First-principles data

We ran one-shot HSE06 on r2SCAN+rVV10 orbitals and geometries on a vacuum-separated HfO₂ (100) slab containing 8 cation planes and constructed from the tetragonal structure (space group P42/nmc) (orientation given for a 3.6 × 3.6 × 5.2 Å bulk cell, each surface carrying 5 adsorbed H₂O per 37 Å²) (remark: not checked against measurements; it may have no barrier to the lower form; some molecules are loosely bound and turn easily; sensitive to the arrangement of H; only metastable; the k-mesh can miss a band edge) and found that its χ (bulk CBM, two-surface average) is 0.56 eV.
We ran one-shot HSE06 on r2SCAN+rVV10 orbitals and geometries on a free-standing (100) film of 6 cation layers cut from monoclinic (P21/c) Hf0.5Zr0.5O2 (Hf and Zr in alternate planes, with 2 NH3 taken up on each face per 27 Å² cell) (remark: not checked against measurements; the lowest empty level may be a vacuum state; sensitive to the arrangement of H; the k-mesh can miss a band edge) and found that its electron affinity χ (two-surface average) is 0.56 eV and its calculated energy gap (counting any surface states) is 4.69 eV.